1. Nb2IrPt5 (I4/mmm), ε_[100] = -2%, uniaxial: r²SCAN mean density of states in a window of roughly ±0.2 eV centred on E_F 0.887 states/eV per atom, E_strained − E_unstrained 6.887 meV/atom, tension-positive uniaxial stress -7.401 GPa
2. Ti3Fe (Immm): SCAN+rVV10 mean density of states in a window of roughly ±0.2 eV centred on E_F 0.971 states/eV per atom, average Fermi velocity 2.426 10⁵ m/s